Simulation summary

Y9Hf10N20 (P-3m1) by DFT-r2SCAN => bulk modulus B_0 201 GPa